When HfCl4 adsorbed on a full inhibitor layer of pyridine (bound by pyridine → C5H4N* + ½ H2; 4.6 per nm²), less one molecule per cell, on bare molybdenum(110) (1.54 nm² cell) is calculated with r²SCAN+rVV10 (remark: not checked against measurements; the inhibitors move aside, over an unknown barrier), the molecular adsorption energy (negative if bound) is -1.49 eV.
We ran HSE06 on r²SCAN geometries on an O atom (bonded to 1 In and 2 Zn; 3.64 Å from the defect) at an O vacancy holding one H (charge +1; as H on metal; the missing O was bonded to 1 In and 2 Ga; nearest metals Ga at 1.5 Å, Ga at 2.0 Å, In at 2.5 Å, In at 3.2 Å and Ga at 3.6 Å) in amorphous phase of InGaZnO₄ (3 K/ps quench) (remark: such values missed their lab check; a learned potential made the glass; includes a lasting rearrangement of the glass; the sign means little, as η is near 1) and found that its quadrupole coupling C_Q of ¹⁷O is 2.01 MHz.
We ran r²SCAN+rVV10 on rev-vdW-DF2 geometries on an ordered monolayer of the silanetriol C12H28O3Si (O-H* + R-Si(OH)3 → O-Si(OH)2R* + H2O, R = dodecyl) on OH-terminated α-quartz SiO₂(0001) with 9.7 geminal OH groups per nm² (3.25 molecules per nm², 2 per cell) (remark: this kind of calculation missed its lab check; such changes were mostly too negative; the silanes aren't cross-linked) and found that its change in work function on coating (the step in the vacuum level, with no band bending) is 0.33 eV.
When the removal of one surface atom as HfCl4(g) on initially bare amorphous HfO2, after replacing 7.5 O per nm² by 2 Cl each (1.20 nm² cell) is calculated with r²SCAN+rVV10 (remark: not checked against measurements; a rebuilt layer, which a real surface needn't reach; an upper bound; one patch of a glass that a learned potential made; the slab may be too thin), the removal energy (at the easiest site found, with any ligands taken from the surface) is 1.07 eV.